Simulation summary

Formula  Space group  System  Method  Remark  Result
second TS of F⁻-induced Si–O bond scission in aqueous Si(OH)2F-OSi(OH)3 (a molecular model of SiO2)  -  2 further explicit waters, etchant at 1 mol/L, associative path; at this point: Si-O breaks  ωB97M-V/SMD//B3LYP-D4  -  Wiberg bond order (WBO) of the silicon–oxygen bond to the leaving group 0.14; central Si atomic charge (IAO) 2.02 e; leaving-oxygen IAO charge -1.07 e
tantalum carbide (TaC)  Fm-3m  vacancy-mediated migration of iron, on Ta's site, paired with a vacancy of Ta  optB86b-vdW on r2SCAN geometries  -  magnetic moment of Fe at the transition state 1.61 μB
baddeleyite-type hafnium oxide  -  nitrogen-vacancy pair (N_{O}–V_{O}), on the O site with 4 Hf neighbours at a mean 2.20 Å and the O site with 3 Hf neighbours at a mean 2.08 Å, net spin 0 μB at charge +1 and 1 μB at charge 0  DFT (r2SCAN)  the host also self-traps holes; such values missed their lab check  PL FWHM (0 K, hole capture, initial charge 0) 0.49 eV
amorphous InGaZnO_x (In/Ga/Zn molar ratio 1/3/6)  -  O atom (bonded to 2 Ga and 1 Zn; 3.08 Å from the defect) (the higher in coupling of 2 such) at an O vacancy (charge +2; the missing O was bonded to 1 Ga and 3 Zn; nearest metals Ga at 2.0 Å, Zn at 2.1 Å, Zn at 2.7 Å, Zn at 2.8 Å and Ga at 3.4 Å)  LAK on r2SCAN geometries  such values missed their lab check; a learned potential made the glass  C_Q(¹⁷O) 5.27 MHz
H interstitial in an amorphous In-Ga mixed oxide (In:Ga = 1:2 by moles of metal)  -  mean over sites  HSE06 + transition-state theory with r2SCAN prefactors  a learned potential made the glass; not checked against measurements; in r2SCAN it would probably ionise first at some sites; leaves out hops that are too fast for the theory, which lowers the mean  log10 rate constant (s⁻¹) at 100 °C for M–H → M′–H transfer over the lowest barrier, q = -1 0.8
aqueous cleavage of the Si-C bond of SiF3-C≡CH (a cluster model of a low-k film, as made or after a plasma) by acid hydrolysis with H3O⁺  -  3 further explicit waters, etchant at 1 mol/L, associative path  ωB97M-V/C-PCM//B3LYP-D4  this method missed its lab check; probably too high, as the hydronium must stay beside the bond  G_rel of the reactant complex (RC) at 25 °C, with the infinitely separated reactants set to zero 43.3 kJ/mol; relative Gibbs free energy of TS1 (Si-O bond forming and 2 H transfers, 25 °C, separated reactants set to zero) 118.7 kJ/mol; ΔG(INT) vs. separated reactants (adduct, 25 °C) 78.4 kJ/mol; ΔG_TS2 relative to the free reactants (Si-C breaking with H transfer, T = 25 °C) 142.7 kJ/mol; relative free energy of the product complex (PC) at 25 °C, with the sum of the isolated reactants set to zero -9.6 kJ/mol
β-Si3N4(0001) surface with 6.0 NH2 and 6.0 NH groups per nm²  -  C atom (in a molecule with no bond to the surface; bonded to 3 H and C) of intact adsorbed Si(nPr)(OMe)3, coverage 0.67 per nm²  HSE06 ΔSCF on r2SCAN+rVV10 geometries  its lab check passed, but had no case like this  BE(C 1s) relative to E_vac of the surface prior to adsorption (single-line experimental calibration) 289.38 eV
anatase (titanium dioxide)  -  nickel dopant on a titanium site, net spin 1 μB at charge -1 and 2 μB at charge -2  DFT (r2SCAN)  the carrier changes its orbital on the way; the host also self-traps holes; from an extrapolated curve; such barriers missed their lab check, and real ones can be far lower  classical h⁺ capture barrier (CCD curve crossing, q_initial = -2) 0.01 eV